Calculated properties

formula	space group	case	theory	remark	result
Ag2CdGeSe2Te2	P1, no. 1	-	PET-MAD-S 1.6 (machine-learned potential)	without LO-TO splitting	ω_max(Γ) 244 cm-1
CaSnO3	R-3	+2.25% shear strain between [0001] and [1-100]	rigid-ion Morse (force field)	-	energy difference ΔE with respect to the unstrained lattice 1.331 meV/atom; τ_shear 1.401 GPa
BaAu2HfTe4	I222, no. 23	-	HSE	-	computed direct gap E_g,dir 1.967 eV
Ta2MoCrN4	P-6m2	-	r²SCAN	-	ΔH_f -0.70 eV/atom
AuPd4	I4/mmm, no. 139	-	PET-MAD-S 1.6 (machine-learned potential)	-	incompressibility 161 GPa
C14H12O8S4	P-1, no. 2	-1% uniaxial strain along [001]	HSE06+D3(BJ)	-	computed direct gap E_g,dir 1.627 eV; orientationally averaged effective hole mass (harmonic average) 2.142 m_e
C6H4N2Se	P21/c	at 1.5 GPa	SOGGA11	doubtful	average electron effective mass 3.99 m_e
Ga2SeS	Cm	-3% uniaxial strain along [100]	rev-vdW-DF2	doubtful: it relaxed to a cell whose proportions differ from the given one's by over 8%	computed band gap 0.83 eV
RuCuAl4	C2/m, no. 12	-3% uniaxial strain along [100]	r²SCAN	-	atomic volume 13.7 Å³ per atom
HfRh5	Cmmm, no. 65	-	LAK	-	density of states N(E) averaged over approximately E_F ± 0.2 eV 1.016 states/eV per atom
CsKReBr6	F-43m, no. 216	-	GGA-PBEsol	not the ground state	crystal density 4.818 g/cm³; average nearest-neighbour interatomic distance 2.772 angstrom; cell parameter a 10.49 angstrom; avg. NN distance at the Re site (6 neighbors) 2.504 angstrom
Fe2Ni7	P-62m, no. 189	+1.2% biaxial strain in the (10-10) plane	GGA-PBEsol	-	density of states N(E) averaged over approximately E_F ± 0.2 eV 0.936 states/eV per atom; spin polarisation near the Fermi level -62.57 %; largest local spin magnetic moment μ_spin 2.650 μ_B; energy difference ΔE with respect to the unstrained lattice 3.411 meV/atom; ⟨σ_∥⟩ (tension positive) 4.175 GPa
ψ-Au3In2	-	-	rSCAN	-	density of states N(E) averaged over approximately E_F ± 0.2 eV 0.258 states/eV per atom
C2H6IAs	Pbca, no. 61	-	optB88-vdW	-	orientationally averaged effective hole mass (harmonic average) 3.401 m_e
Rh7Ag	Fm-3m, no. 225	-	HSE	-	lowest zone-center optical phonon frequency (negative if imaginary) 100.8 cm-1
In2AlPAs2	P3m1, no. 156	at 3 GPa	HSE	-	computed direct gap E_g,dir 1.409 eV